DFT results

[HSE06] CaPd2Sn, (001) film, about 11 Å thick (on the ordered crystal's own axes): calculated band-gap energy = 0.00 eV
[HISS] FeV2 (P-3m1): calculated band-gap energy = 0.00 eV
[optB88-vdW] (100)-oriented NbCs2Cl4I2 surface (I4/mmm), film thickness 7.7 Å: calculated band-gap energy = 0.00 eV
[LAK] (110)-oriented AuRuTa surface (I4mm), film thickness 7.0 Å: calculated band-gap energy = 0.00 eV
[PBEsol+DMFT] ZrMn2P2 (I4/mmm), (100) surface, 7.6 Å film: calculated band-gap energy = 0.00 eV
[LDA] SnCsS3, (110) surface slab, thickness ≈ 7 Å, Te substituted for the outermost S: calculated band-gap energy = 1.46 eV
[HISS+SOC] AlPtCa, (100) surface slab, approximately 7 Å thick: calculated band-gap energy = 0.00 eV
[HSE06] MgNbPt2 (P4/mmm), (110) surface, 10.1 Å film: calculated band-gap energy = 0.00 eV
[r2SCAN] Li2TeF6 (P312): calculated band-gap energy = 3.68 eV
[PBEsol] InAuTe2 (I-42m): calculated band-gap energy = 1.08 eV
[PBEsol] SrCaAg (C2/m): calculated band-gap energy = 0.00 eV
[r2SCAN+D3(BJ)] GaPd2Sc (P6_3/mmc): calculated band-gap energy = 0.00 eV
[HSE06] Au2Ni4Si7, (001) surface slab, thickness ≈ 8 Å, Pt substituted for the outermost Ni: calculated band-gap energy = 0.00 eV
[HSE12s] TeSe (P212121), (001) surface, 11.2 Å film: calculated band-gap energy = 1.09 eV; vs experiment: bulk Se0.5Te0.5 (alloy, P3121): optical gap = 0.75 eV (approximate, nominal composition, optical absorption)
[r2SCAN+D3(BJ)] SnZrS2Se2 (C2/m), 2D sheet, 2-layer-thick film: calculated band-gap energy = 0.32 eV
[HSE06] (11-20)-oriented SnTi4N2O surface (P-6m2), film thickness 6.1 Å: calculated band-gap energy = 0.00 eV